DFT results

According to r²SCAN+U, AuMnK2Br6 (P2_1/c) has a largest atomic moment of 4.37 μB, a magnetisation of 0.15 T and a lead of parallel spins over the best other order of 52 meV per magnetic atom.
At the GGA-PBE level, GdB2C2 (P4/mbm) shows a largest atomic moment of 6.85 μB, a magnetisation of 0.00 T, a size of the spin polarisation at Fermi level of 0.0 % and a lead of parallel spins over the best other order of -12 meV per magnetic atom.
According to r²SCAN, IrLi6O6 (R-3) has a largest atomic moment of 1.19 μB, a magnetisation of 0.00 T and a lead of parallel spins over the best other order of -23 meV per magnetic atom.
According to PBE+U, CsNiO2 (Cmce) has a largest atomic moment of 1.76 μB, a magnetisation of 0.00 T and a lead of parallel spins over the best other order of -141 meV per magnetic atom.
At the r²SCAN level, CrCaF5 (C2/c) shows a largest atomic moment of 2.36 μB, a magnetisation of 0.00 T and a lead of parallel spins over the best other order of -3 meV per magnetic atom.
According to r²SCAN, EuSrCl2F2 (P4mm) (remark: the magnetic order is undecided) has a largest atomic moment of 6.77 μB, a magnetisation of 0.69 T and a lead of parallel spins over the best other order of 0.0 meV per magnetic atom.
According to r²SCAN, MnCo3B2 (Fmm2) has a largest atomic moment of 2.81 μB, a magnetisation of 1.45 T, a size of the spin polarisation at Fermi level of 21 % and a lead of parallel spins over the best other order of 73 meV per magnetic atom.
According to r²SCAN+rVV10, RbCuBr2Cl3 (C2/c) has a largest atomic moment of 0.57 μB, a magnetisation of 0.00 T and a lead of parallel spins over the best other order of -2 meV per magnetic atom.